First-principles data

Formula  System  Theory  Remark  Result
m-phase HfO2(010) film between TiN(001) contacts with 3.7 added oxygen atoms per square nanometer  added C atom (bonded to 1 Ti at 1.88 Å and 3 Hf at 2.22 to 2.38 Å; 2.2 Å into the monoclinic HfO2(010) from the electrode's outer plane) at C on O's site (2.2 Å into the monoclinic HfO2(010) from the electrode's outer plane) in a stack  DFT-r2SCAN  one small model of the interface  Bader charge on C in the ground state -1.78 e; electron accumulation on the atom upon its core ionization, counted over bands within approx. 1 eV of the Fermi level 0.00
clean Si(100)-p(2×2) with buckled dimers  C atom (bonded to 2 H, C and S) of intact adsorbed EtSH, coverage 0.85 per nm²  r2SCAN on r2SCAN+rVV10 geometries  at best metastable, as a reacted form is lower; less sure, as electrons probably drifted into a level that the hole pulls down  final-state Bader charge of C, including the core-hole charge -1.10 e; screening electrons gained by the adsorbate with the core hole (Bader count, which overstates charge transfer) 0.34